Task: estimate the LDA result for Sr$_2$Ag$_3$Au$_3$Ga$_8$ in Immm, No. 71 (remark: doubtful: it includes the strain energy of another functional's geometry).
Answer: formation energy referenced to the P4/mmm phases of SrAg$_3$Ga$_4$ and SrAu$_3$Ga$_4$ -1.016 meV/atom